Calculated properties

Compound	System	Method	Remark	Result
A-type lanthanum sesquioxide	Y$_{La}$-Sr$_{La}$ associate, charge 0, spin 1/2, about C1 symmetry, nucleus: Sr with 7 O at 2.42 to 2.88 Å, part of the defect, 2.72 Å from the atom with the most spin	HSE06 hybrid DFT	a lower, rearranged state exists	⁸⁷Sr quadrupole coupling e²Qq/h 53.0 MHz; asymmetry parameter η 0.60; Voronoi spin population of the atom -0.007 electrons; PAW-sphere s spin population of the atom -0.004 electrons; integrated p spin density inside the atomic PAW sphere -0.001 electrons; d-projected spin magnetization within the atom's PAW sphere -0.005 electrons
ferroelectric orthorhombic hafnium(IV) oxide	Sr$_{Hf}$ center, charge -1, spin 1/2, about C1 symmetry, nucleus: Sr with 8 O at 2.32 to 3.04 Å, part of the defect, 2.33 Å from the atom with the most spin	r²SCAN on HSE06 geometries	this charge is never the stable one; the electron may be partly the host's own	⁸⁷Sr quadrupole coupling e²Qq/h -57.6 MHz; Voronoi spin population of the atom 0.021 electrons